Computed values

1. TiSiO$_{4}$ [#5], Ta substitutional on Ti, 1 out of 6: PBEsol (remark: doubtful) calculated largest spacing between adjacent energy levels near the Fermi level 3.873 eV
2. ordered PdGe$_{0.5}$Si$_{0.5}$ [#31], (100) slab, t$_{film}$ = 3.4 Å: MACE-MPA-0 (machine-learned potential) surface formation energy 0.93 J m⁻²